Ru2Ni3Al3Si2 (space group Amm2, #38); r²SCAN; density ρ: 7.145 g/cm3; mean nearest-neighbour distance: 2.444 Å; a-axis length: 2.922 Å; cell parameter along the b axis: 4.041 Å; c lattice constant: 20.28 Å; average distance from Al to its 14 nearest neighbors: 2.670 Å
TiRe2S3Se3 (space group Cm, #8); r2SCAN+D3(BJ); density ρ: 7.255 g/cm3; mean nearest-neighbour distance: 2.424 Å; a-axis length: 12.84 Å; cell parameter along the b axis: 3.227 Å; c lattice constant: 9.823 Å; β (conventional cell): 122.1 degrees
NbNi4Ag (space group F-43m, #216); GGA-PBEsol; density ρ: 9.844 g/cm3; mean nearest-neighbour distance: 2.485 Å; a-axis length: 6.649 Å; average distance from Ni to its 6 nearest neighbors: 2.351 Å
Hf5TaW2C8 (space group P2/m, #10); r²SCAN; density ρ: 13.68 g/cm3; mean nearest-neighbour distance: 2.247 Å; a-axis length: 5.558 Å; cell parameter along the b axis: 3.206 Å; c lattice constant: 10.63 Å; β (conventional cell): 100.1 degrees